Simulation summary

C (Fd-3m), Be on C's site, charge +1, 3 unpaired electrons | DFT-PBEsol (remark: from a small supercell, whose images affect the defect strongly) | on-site force constant of Be along the softest direction 18.6 eV/Å² | Be self-force constant in the principal direction of intermediate stiffness 19.2 eV/Å² | Be self-force constant along the stiffest principal axis 19.2 eV/Å²